Computed values

1. MoNiP2 (P63/mmc): DFT (PBEsol) electron-phonon resistivity at 300 K 20.6 μΩ·cm
2. CsCl-type LuZn: r2SCAN meta-GGA electron-phonon resistivity at 300 K 19.9 μΩ·cm